Task: estimate the SCAN+rVV10 result for the (11-20) surface of Li2BaCaP2 (P-3m1) (4.4 Å film).
Answer: ionization energy 3.14 eV

Q: What does PBEsol+D3(BJ) give for the (010) surface of lithium azide (LiN3) (C2/m) (6.6 Å film) (remark: doubtful: it includes the strain energy of another functional's geometry)?
A: The surface energy is 0.46 J/m².

Task: estimate the PET-MAD-S 1.6 (machine-learned potential) result for the (100) surface of Al5P3As2 (C2) (13.2 Å film).
Answer: surface energy 1.59 J/m²

Task: estimate the SCAN+rVV10 result for KPbP (#186) (remark: doubtful: it includes the strain energy of another functional's geometry).
Answer: formation energy -0.36 eV per atom

Q: What does optPBE-vdW give for the (11-20) surface plane of Hf4AuSnN2 (#187) (film 8.1 angstroms in thickness)?
A: The density of states within about 0.2 eV of the Fermi level is 0.515 states/eV per atom.

Q: What does r2SCAN give for a neutral V vacancy in VSbO5 (C2/c) (28-atom cell)?
A: The mean outward shift of the defect site's first shell of neighbours is -0.126 Å and the largest shift of a host atom is 0.705 Å.

Task: estimate the r²SCAN-L result for a neutral Pd vacancy (11-fold site) in Pd5CuAs (P4/mmm) (28-atom cell).
Answer: density of states within about 0.4 eV of the Fermi level 0.581 states/eV per atom

Task: estimate the LDA result for a sheet of Bi2Te3 (Pnma) (1 layer).
Answer: ionization energy 5.43 eV
When Bi2Te3 (R-3m) is measured, the ionisation energy is 5.3 eV (photoemission threshold).